DFT results

We ran r2SCAN on Pb8Se7Te (C2/m) (+2% biaxial strain in the (100) plane) and found that its E$_{strain}$ is 5.163 meV/atom and its ⟨σ$_∥$⟩ (tension positive) is 1.371 GPa.